Calculated properties

At the MACE-MPA-0 (machine-learned potential) level, RhCoAl₄ (P4/mmm) shows a c44 of 57.44 GPa, a VRH Poisson's ratio of 0.282, a vL (polycrystal) of 6.857 km s⁻¹, a transverse sound velocity vt of the polycrystalline aggregate of 3.780 km s⁻¹ and a Debye temperature ΘD from the average sound velocity of 500.4 K.

According to PBE, VCSi (Fdd2) (at p = 1.5 GPa) has a lattice constant a of 4.971 angstrom, a lattice constant c of 7.255 angstrom, a density of 4.841 g/cm^3, an average nearest-neighbor distance ⟨dNN⟩ of 1.996 angstrom and a mean distance between the vanadium site and the 3 closest atoms of 2.133 angstrom.